| Crystal | Space group | Case | Method | Remark | Result |
|---|---|---|---|---|---|
| InGeTe | R3̄m | keeping the InSnTe lattice | DFT-HSE06 | - | density of states within about 0.2 eV of the Fermi level 0.049 states/eV per atom |
| IrFe₄ | I4/m | +3% uniaxial deformation along [110] | HISS | - | density of states within about 0.2 eV of the Fermi level 0.272 states/eV per atom; spin polarisation near the Fermi level -29.10 %; largest spin moment on one atom 3.302 μB; energy relative to the unstrained cell -34.05 meV/atom; uniaxial stress, positive in tension -0.889 GPa |
| AuMg₅ | P4/mmm | - | DFT-r2SCAN | - | density of states within about 0.2 eV of the Fermi level 0.344 states/eV per atom; Drude plasma energy (mean over directions) 7.368 eV; Drude plasma energy (in the basal plane) 7.360 eV; Drude plasma energy (along c) 7.383 eV; resistivity times mean free path, ρλ (mean over directions) 10.72 10⁻¹⁶ Ω m²; resistivity times mean free path, ρλ (in the basal plane) 10.57 10⁻¹⁶ Ω m² |
| WRu4Al3 | P4/mmm | - | SCAN | - | density of states within about 0.2 eV of the Fermi level 0.291 states/eV per atom |
| CoZr₂Si₂ | Immm | - | BEEF-vdW | - | density of states within about 0.2 eV of the Fermi level 0.648 states/eV per atom |
| Ge₃Pb₆C | R3m | - | vdW-DF | - | density of states within about 0.2 eV of the Fermi level 0.252 states/eV per atom |
| MoCo2 | Cmcm | at 15 GPa | DFT-r2SCAN | - | density of states within about 0.2 eV of the Fermi level 0.958 states/eV per atom |
| CdSe | Fm-3m | +2.4% biaxial strain in the (110) plane, other dimensions held | PBEsol+SOC | - | density of states within about 0.2 eV of the Fermi level 0.335 states/eV per atom; mean Fermi velocity 3.739 10⁵ m/s |
| ordered Ta₀.₂₅Nb₀.₇₅Mo | Pmmm | +1.6% [010] uniaxial strain, lateral dimensions fixed | DFT-r2SCAN | - | density of states within about 0.2 eV of the Fermi level 0.614 states/eV per atom; energy relative to the unstrained cell 4.335 meV/atom; uniaxial stress, positive in tension 4.909 GPa |
| HgTiSe₂ | R3m | - | DFT-r2SCAN | - | density of states within about 0.2 eV of the Fermi level 0.205 states/eV per atom; mean Fermi velocity 2.844 10⁵ m/s |
| InScYb₂O | P4/mmm | - | PBEsol+U | - | density of states within about 0.2 eV of the Fermi level 0.397 states/eV per atom |
| Cd₃Pt | Pmmm | keeping the PtAu₃ lattice | DFT (LDA) | - | density of states within about 0.2 eV of the Fermi level 0.272 states/eV per atom; mean Fermi velocity 10.69 10⁵ m/s |
| HfRePtSe6 | P3m1 | on the lattice of HfZrPtSe6 | mBEEF | - | density of states within about 0.2 eV of the Fermi level 0.233 states/eV per atom; spin polarisation near the Fermi level -5.73 %; largest spin moment on one atom 2.360 μB |
| AgHg2Cu3 | P-3m1 | - | DFT-HSE06 | - | density of states within about 0.2 eV of the Fermi level 0.256 states/eV per atom |
| MgSrSi | P4₂/mmc | - | rSCAN | - | density of states within about 0.2 eV of the Fermi level 0.143 states/eV per atom |
| Rh₃NaB | P6/mmm | - | DFT-HSE06 | doubtful | density of states within about 0.2 eV of the Fermi level 0.593 states/eV per atom |
| Ag₂Mg₂Ba | I4/mmm | - | DFT-HSE06 | - | density of states within about 0.2 eV of the Fermi level 0.478 states/eV per atom |
| GaAgCa₂ | Fm3̄m | - | r²SCAN+SOC | - | density of states within about 0.2 eV of the Fermi level 0.611 states/eV per atom; mean Fermi velocity 6.492 10⁵ m/s |
| AlZn₈ | I4/mmm | - | r²SCAN+rVV10 | - | density of states within about 0.2 eV of the Fermi level 0.270 states/eV per atom |
| Ga₂In₃N₄As | R3m | +1.5% uniaxial deformation along [0001] | r²SCAN+SOC | - | density of states within about 0.2 eV of the Fermi level 0.054 states/eV per atom; energy relative to the unstrained cell 2.166 meV/atom; uniaxial stress, positive in tension 3.027 GPa |
| W₅NbTa₂ | P4̄m2 | - | PBEsol+SOC | - | density of states within about 0.2 eV of the Fermi level 0.466 states/eV per atom |
| In5Ni | P4/mmm | - | DFT (LDA) | - | density of states within about 0.2 eV of the Fermi level 0.546 states/eV per atom |
| In₅Au | P4/mmm | - | MS-B86bl | - | density of states within about 0.2 eV of the Fermi level 0.405 states/eV per atom |
| InAgAuSn | P4₂/mmc | - | DFT-PBEsol | - | density of states within about 0.2 eV of the Fermi level 0.391 states/eV per atom |